r2SCAN meta-GGA predicts that LaPtBeH in P4/nmm has an incompressibility of 84 GPa.

r2SCAN+rVV10 gives Cs2Tl3I7 in Amm2 a ΔHf of -0.9 eV/atom.

DFT (PBE) predicts that ferroelectric KH2PO4 has a net spin moment of 0.0 Bohr magnetons per atom.

HSE06 with spin-orbit coupling predicts that CaMgCu2As2 in R-3m has a minimum direct gap minus fundamental gap from HSE06 with spin-orbit coupling of 0.59 eV and an Eg(HSE06) − Eg(HSE06+SOC) of 0.05 eV.

HSE06 hybrid DFT predicts that CaBe4CN2 in R-3m has a calculated Eg (direct) of 3.28 eV.

r2SCAN meta-GGA gives TaN in P6_3/mmc (treated as non-magnetic) a calculated density of 15.28 g/cm³, a cohesive energy (E_coh) of 7.62 eV/atom and an electronic DOS g(EF) of 0.14 per eV per atom. When TaN (hexagonal, P-62m) is measured, the cohesive energy is 7.8 eV per atom (atomization enthalpy at 298 K, thermochemical cycle). When TaN (phase not stated) is measured, the density is 13800 kg/m³.

HSEsol gives Rb2AuSb in Cmcm a V/N of 37 Å^3/atom.

r2SCAN meta-GGA gives K4CoO2I in Immm a largest atomic magnetic moment of 1.91 μ_B, a spontaneous magnetization of 0.00 T, an abs(P(EF)) of 0.0 % and a ferromagnetic stabilization energy relative to the lowest competing magnetic order of -10 meV per magnetic atom.

r2SCAN meta-GGA gives Cs2HgSn in P3_121 a ΔHf of -0.3 eV/atom.

r2SCAN meta-GGA gives LaIr2P2 in P4/nmm a V/N of 17 Å^3/atom.

r2SCAN meta-GGA predicts that LaNi8 in R-3m has a V/N of 13 Å^3/atom.

LDA force theorem predicts that Fe7Sn in Im-3m (transition: Curie) has a θCW (magnetic force theorem) of 1672 K, a width of the magnon spectrum from force-theorem calculations of 701 meV and a coefficient D of the long-wavelength magnon dispersion ħω ≈ Dq² from the force theorem of 289 meV Å².

r2SCAN+rVV10 gives 2H-WTe2 a V/N of 26 Å^3/atom.

r2SCAN+rVV10 gives Cu3Hg2S2Cl3 in Imm2 a V/N of 22 Å^3/atom.

DFT (PBE) gives Ni12GaSi6 in R-3m a net spin moment of 0.0 Bohr magnetons per atom.

DFT (PBE) gives YHg2 in P6/mmm a ΔHf of -0.4 eV/atom.

HSE06 hybrid DFT predicts that Ru2SeS3 in P2_1 has a calculated Eg (direct) of 1.79 eV.

r2SCAN+U predicts that Cs4NiO2Br3 in P2_1/m has a ΔHf of -1.7 eV/atom.

r2SCAN+rVV10 predicts that TlNdTe2 in R-3m has a ΔHf of -1.3 eV/atom.

r2SCAN+rVV10 predicts that La6Pb2C in Fm-3m has a ΔHf of -0.5 eV/atom.

r2SCAN meta-GGA gives NpTc2Si2 in I4/mmm a net spin moment of 0.0 Bohr magnetons per atom.

r2SCAN+U predicts that LiNi2VO4 in P-1 has a calculated density of 5.50 g/cm³ and a ΔE vs. competing phases of 46 meV/atom.

r2SCAN meta-GGA predicts that GdRh6SnB2 in P4/mmm has a largest atomic magnetic moment of 7.04 μ_B, a spontaneous magnetization of 0.51 T, an abs(P(EF)) of 32 % and a ferromagnetic stabilization energy relative to the lowest competing magnetic order of 10 meV per magnetic atom.

r2SCAN meta-GGA predicts that KZnP3O9 in R3 has a ΔHf of -2.2 eV/atom.